Computed values

BEEF-vdW predicts that TiRu2Ni [P4/mmm] has an elastic constant C13 of 188.8 GPa, an elastic constant C33 of 273.2 GPa, an elastic constant C44 of 145.1 GPa, a VRH Poisson's ratio of 0.304, a longitudinal wave speed cL in a polycrystal of 6.111 km/s and a polycrystalline shear wave velocity of 3.240 km/s.
TM predicts that Cd2Ge3 [C2/m] has a mean density of states in a window of roughly ±0.2 eV centred on EF of 0.439 states/eV per atom.
r²SCAN gives SrPbHf2O6 [Imm2, orthorhombic] (-1.5% biaxial strain in the (100) plane) an absorption edge at α = 10 μm⁻¹ of 4.424 eV, a R at 589 nm of 15.22 %, an index of refraction at 589 nm of 2.279, an extinction coefficient at 589 nm of 0.000, an index of refraction at 193 nm of 2.640 and an extinction coefficient at 193 nm of 1.290.
rVV10 gives C2N4O4S3 [C2/c, monoclinic] a CBM effective mass of 2.88 m_0.
HSE predicts that Cs3SbF6 [R3, rhombohedral] (remark: doubtful) has a hole conductivity effective mass (directional harmonic mean) of 4.440 m_0.
HSE12s gives ScC2 [C2/c, monoclinic] a theoretical VBM–CBM gap of 0.00 eV.
r²SCAN predicts that BaLi2Ga [R-3m, rhombohedral] has a theoretical VBM–CBM gap of 0.00 eV.
N12-SX gives Ta2HfSiC4 [P3m1, trigonal] a theoretical VBM–CBM gap of 0.00 eV.
rMS-RPBEl predicts that SnGeSe2 [Pmc2_1, orthorhombic] has a theoretical VBM–CBM gap of 0.76 eV.
HSE gives CaV4O10 [Pmm2, orthorhombic] (spins ferromagnetic) a magnetic moment of 0.13 μB per atom.
PET-OMat-S+D3(BJ) (machine-learned potential) gives W4Se5Te3 [Cm] (+3.6% uniaxial strain along [010]) an energy relative to the unstrained structure of 11.97 meV/atom and a uniaxial stress (tension positive) of 4.702 GPa.
DFT-LDA predicts that FeCo2Pd [P3m1, trigonal] has a magnetic moment of 1.54 μB per atom.